First-principles data

When a C atom (in C11H24N3Zr, which has no bond to the surface; bonded to 3 H and N; C-N 1.45 Å; one of 5 alike) of reacted ZrCp(NMe2)3 (turned into C11H24N3Zr (with H from the slab, with no bond to the surface)) on H_fcc/Ru(0001) at θ_H = 1 (coverage 0.99 per nm²) is calculated with r2SCAN ΔSCF on r2SCAN+rVV10 geometries (remark: not checked against measurements; other products may be lower), the initial-state part of the C 1s shift (relative to C bonded to 3 H and N in gaseous ZrCp(NMe2)3, after adding the adsorbate-free surface's work function) is 2.39 eV.